{"compound": "BFe₄Gd", "space_group": "P6/mmm, no. 191", "method": "r²SCAN", "modulus of rigidity (G) [GPa]": 85, "modulus of elasticity [GPa]": 213}
{"compound": "AlCuTe₄Zn₂", "space_group": "I4̄2m, no. 121", "method": "r²SCAN", "modulus of rigidity (G) [GPa]": 26, "modulus of elasticity [GPa]": 67}
{"compound": "BrSb₂Te", "space_group": "R3̄m, no. 166", "method": "r2SCAN+rVV10", "modulus of rigidity (G) [GPa]": 13, "modulus of elasticity [GPa]": 32}
{"compound": "CdO₅Sb₂", "space_group": "Pbca, no. 61", "method": "r²SCAN", "modulus of rigidity (G) [GPa]": 47, "modulus of elasticity [GPa]": 122}
{"compound": "Na₃BS₃ (sodium orthothioborate)", "space_group": "C2/c, no. 15", "method": "r²SCAN", "modulus of rigidity (G) [GPa]": 16, "modulus of elasticity [GPa]": 38}
{"compound": "C₂O₆SrZn", "space_group": "R3̄, no. 148", "method": "r2SCAN+rVV10", "modulus of rigidity (G) [GPa]": 33, "modulus of elasticity [GPa]": 89}
{"compound": "thiospinel CuTi2S4", "space_group": "Fd-3m", "method": "r²SCAN", "modulus of rigidity (G) [GPa]": 41, "modulus of elasticity [GPa]": 108}
{"compound": "delta-hafnium nitride", "method": "r²SCAN", "modulus of rigidity (G) [GPa]": 166, "modulus of elasticity [GPa]": 416, "experiment": "shear modulus = 202 GPa (cubic), Young's modulus = 420 GPa (ceramic, 298 K, 5% porosity)"}
{"compound": "BeCaHSb", "space_group": "P3m1, no. 156", "method": "r²SCAN", "modulus of rigidity (G) [GPa]": 43, "modulus of elasticity [GPa]": 103}
{"compound": "Ba2HBr2F", "space_group": "P4/nmm", "method": "r²SCAN", "modulus of rigidity (G) [GPa]": 18, "modulus of elasticity [GPa]": 47}
{"compound": "Y2S3", "space_group": "Pnma", "method": "r²SCAN", "modulus of rigidity (G) [GPa]": 45, "modulus of elasticity [GPa]": 113}
{"compound": "CuNbO₃", "space_group": "C2/m, no. 12", "method": "r2SCAN+U", "modulus of rigidity (G) [GPa]": 25, "modulus of elasticity [GPa]": 65}
{"compound": "Li₄Ni₃O₁₆Sb₂Ti₃", "space_group": "Cm, no. 8", "method": "r2SCAN+U", "modulus of rigidity (G) [GPa]": 72, "modulus of elasticity [GPa]": 185}
{"compound": "B₂Mn₃", "space_group": "P4/mbm, no. 127", "method": "r²SCAN", "modulus of rigidity (G) [GPa]": 173, "modulus of elasticity [GPa]": 421}
{"compound": "Ge₃Nb₅", "space_group": "I4/mcm, no. 140", "method": "r²SCAN", "modulus of rigidity (G) [GPa]": 102, "modulus of elasticity [GPa]": 260}
{"compound": "Cs2B12I12", "space_group": "R-3", "method": "r²SCAN", "modulus of rigidity (G) [GPa]": 3, "modulus of elasticity [GPa]": 8}